Calculated properties

CuMg2InSe4 (Cm) by r²SCAN+rVV10 → stiffness matrix element C46 -1.3 GPa